* Ni2PdPtSi3Ge (Pm): MACE-MPA-0 (machine-learned potential) bulk modulus K 157 GPa